MoBr3 in P6_3/mcm was studied in r2SCAN+rVV10//rev-vdW-DF2 (remark: not checked against measurements; has imaginary modes; open d shells are described poorly without a U), where its heat of formation (from solid Mo and Br₂ gas) equals -1.00 eV atom⁻¹.